[DFT-PBEsol] intermetallic TaAl [Cmmm, orthorhombic]: volume = 16 Å³ per atom
[PET-OMat-S (machine-learned potential)] niobium tungsten tantalum oxide (Nb2WTaO8) [Pmmm, orthorhombic] (remark: doubtful: it relaxed to a cell whose proportions differ from the given one's by over 8%): volume = 12 Å³ per atom